Task: estimate the GGA-PBEsol result for monoclinic Ag<sub>5</sub>CuNi<sub>2</sub> in P2/m.
Answer: mean Cu–neighbor distance (12 nearest neighbors) 2.767 Å and mean Ag–neighbor distance (12 nearest neighbors) 2.744 Å

Task: estimate the GGA-PBEsol result for monoclinic CuFe<sub>3</sub>Co in P2/m.
Answer: mean Cu–neighbor distance (12 nearest neighbors) 2.505 Å and mean Fe–neighbor distance (12 nearest neighbors) 2.495 Å